| crystal | symmetry | case | functional | remark | result |
|---|---|---|---|---|---|
| AgGdMg | P-62m, no. 189 | (10-10) slab, film thickness 6.6 Å | r2SCAN meta-GGA | not the ground state; doubtful: the result may have an error that comes from the set-up or the analysis | maximum spin magnetic moment on a single atom 7.552 μB |
| Fe11Si | Cmmm, no. 65 | (010) slab, film thickness 17.7 Å | HSE06 hybrid DFT | doubtful: it includes the strain energy of another functional's geometry | E_surf 2.3 J m⁻² |
| Ag2Pd7 | P-31m, no. 162 | (10-10) slab, film thickness 8.3 Å | HSE06 hybrid DFT | - | workfunction 4.6 eV |
| tellurium dioxide | Fdd2, no. 43 | (100) slab, film thickness 9.7 Å | r2SCAN+rVV10 | - | electron affinity (EA) 3.6 eV |
| Zr2TiSe3Te3 | Cm | sheet, 2 layers | HSE06+D3(BJ) | - | workfunction 5.0 eV |
| CsErS2 | R-3m | - | TASK | - | maximum spin magnetic moment on a single atom 2.761 μB |
| PbCdK2O4 | P2/m, no. 10 | - | r2SCAN meta-GGA | - | average distance between K and its 6 nearest neighbours 2.727 Å |
| Cu4CaSrO6 | Pmm2, no. 25 | - | DFT (PBEsol) | - | cell volume per atom 13 Å³ per atom |
| MgYAu4Zn2 | - | (11-20) film, about 9 Å thick, with Cd for the outermost Au | HSE06 hybrid DFT | - | workfunction 4.0 eV |
| LiO2 | Pbca | (001) surface, 11.0 Å film | TASK | - | VBM depth below vacuum 5.0 eV |
| LaAgSeTe | R-3m | - | HISS | - | electron effective mass m* 0.69 m_0 |
| Au7Ag2In2 | C2/m | (110) surface, 6.2 Å film | HISS | doubtful: it includes the strain energy of another functional's geometry | E_surf 0.9 J m⁻² |